First-principles data

At the r2SCAN meta-GGA level, BaRhS₂O₈ (space group P1̄) shows an energy separation to the next valence band of the same spin of 0.10 eV.